Simulation summary

Task: estimate the evGW0@r²SCAN result for ordered Ba0.5Ca0.5AgAs (space group P-3m1, trigonal) (+1.5% axial strain in the [11-20] direction).
Answer: calculated band gap 0.26 eV